DFT results

melt-quenched amorphous Al0.59P0.23Si0.18O1.82 / r2SCAN (remark: a learned potential made the glass) / static dielectric constant 6.083
amorphous Hf70Zr20Al10 oxide / r2SCAN (remark: a learned potential made the glass) / static dielectric constant 19.298
melt-quenched amorphous Si0.6Sr0.26Al0.14OxNy (N/(N+O) = 0.51) / r2SCAN (remark: a learned potential made the glass) / static dielectric constant 10.179
melt-quenched amorphous Si0.94Al0.06OxNy (N/(N+O) = 0.76) / r2SCAN (remark: a learned potential made the glass) / static dielectric constant 7.658
amorphous Hf46Al34La20 oxide / r2SCAN (remark: a learned potential made the glass) / static dielectric constant 18.434
amorphous Sb22As13P10Se55 / r2SCAN (remark: a learned potential made the glass) / static dielectric constant 17.856
melt-quenched amorphous Al0.61Si0.32Hf0.07O1.695 / r2SCAN (remark: a learned potential made the glass) / static dielectric constant 7.239
melt-quenched amorphous Se40Si29Te31 / r2SCAN (remark: a learned potential made the glass) / static dielectric constant 7.578
melt-quenched amorphous Si0.5B0.34Zr0.16OxNy (N/(N+O) = 0.05) / r2SCAN (remark: a learned potential made the glass) / static dielectric constant 5.722
melt-quenched amorphous Ti0.43Nb0.38Ge0.19O2.19 / r2SCAN (remark: a learned potential made the glass) / static dielectric constant 21.103
melt-quenched amorphous Hf0.68La0.32OxNy (N/(N+O) = 0.49) / r2SCAN (remark: a learned potential made the glass) / static dielectric constant 23.684
melt-quenched amorphous Si–C–N–H (49 at.% Si, 13 at.% C, 18 at.% N and 20 at.% H, 1.963 g/cm3) / r2SCAN (remark: a learned potential made the glass) / static dielectric constant 10.304